{"compound": "monoclinic Sr2BiSbO2S3", "space_group": "Cm, no. 8", "method": "HSE06", "volume [Å³ per atom]": 22}
{"compound": "HfCo6Si6", "space_group": "P6/mmm", "method": "PET-OMat-S (machine-learned potential)", "shear modulus (Hill average) [GPa]": 123.3, "Young's modulus (Hill average) [GPa]": 308.3, "elastic constant C11 [GPa]": 353.3, "elastic constant C12 [GPa]": 106.5, "elastic constant C13 [GPa]": 114.8, "elastic constant C33 [GPa]": 495.5}
{"compound": "orthorhombic Sc3Ir2Co", "space_group": "Cmmm, no. 65", "method": "r2SCAN", "lattice constant a [Å]": 4.509, "lattice constant b [Å]": 13.52, "lattice constant c [Å]": 6.398, "density [g/cm³]": 9.845, "mean distance to the nearest neighbour [Å]": 2.745, "shortest distance between two atoms [Å]": 2.728}
{"compound": "tetragonal Rh3In(100) slab", "space_group": "I4/mmm, no. 139", "system": "film thickness 3.9 Å", "method": "HISS", "work function [eV]": 4.7}
{"compound": "tetragonal W2CoNi4Cu", "space_group": "P4/mmm, no. 123", "method": "PBEsol", "lattice constant a [Å]": 3.600, "lattice constant c [Å]": 7.232, "density [g/cm³]": 12.84, "mean distance to the nearest neighbour [Å]": 2.543, "mean distance from W to its 12 nearest neighbours [Å]": 2.549}
{"compound": "hexagonal Zr6IrSn2", "space_group": "P-62m, no. 189", "system": "In_Sn, sublattice concentration 1/6", "method": "HSE06", "density of states within about 0.4 eV of the Fermi level [states/eV per atom]": 0.729}
{"compound": "monoclinic In2Ga4Te5Se", "space_group": "Cm, no. 8", "method": "PET-OMAD-S+D3(BJ) (machine-learned potential)", "remark": "without LO-TO splitting", "top optical phonon [cm⁻¹]": 276}
{"compound": "hexagonal Cs2Ni3S4", "space_group": "P63/mmc, no. 194", "method": "PBEsol+DMFT", "largest lasting moment of a d shell in the paramagnet [μB]": 0.000, "largest instantaneous moment of a d shell [μB]": 0.957}
{"compound": "tetragonal ScZr3Cu4(110) slab", "space_group": "P4/mmm, no. 123", "system": "film thickness 4.5 Å", "method": "HSE06", "density of states within about 0.2 eV of the Fermi level [states/eV per atom]": 0.724}
{"compound": "orthorhombic YTiAu6", "space_group": "Pmm2, no. 25", "system": "V_Y⁰, supercell of 32 atoms", "method": "PBEsol", "density of states within about 0.4 eV of the Fermi level [states/eV per atom]": 0.558}
{"compound": "orthorhombic In3AlN2P2", "space_group": "Amm2, no. 38", "system": "V_P⁰, supercell size: 32 atoms, reference: pure elements", "method": "SevenNet-l3i5 (machine-learned potential)", "defect formation energy [eV]": 1.0}
{"compound": "tetragonal RhCo2Ni3Al6", "space_group": "P4/mmm, no. 123", "system": "V_Co⁰, supercell of 48 atoms", "method": "r2SCAN", "mean outward shift of the defect site's first shell of neighbours [Å]": -0.039, "largest shift of a host atom [Å]": 0.056}